CH3NCH2* + O* → CH3NCH* + OH* step on the (321) surface of Mo by optB88-vdW//rev-vdW-DF2 (remark: the same calculation in rev-vdW-DF2 missed its lab check) => activation barrier from the separately adsorbed reactants 1.40 eV
Ru(CH2CHCH2)(ad) + O(ad) → Ru(ad) + CH2CHCH2O(ad) on Ru(0001) by RPBE//rev-vdW-DF2 (remark: the saddle is only one stage's, and another may be higher; DFT didn't follow the whole path) => activation barrier from the separately adsorbed reactants 2.35 eV
RhF6* + Al* → RhF5* + AlF* step on the (111) surface of Rh by optB88-vdW//rev-vdW-DF2 (remark: the same calculation in rev-vdW-DF2 missed its lab check; the barrier may be too low, as DFT didn't follow the whole path; a lower minimum lies just before the saddle) => activation barrier from the separately adsorbed reactants 0.13 eV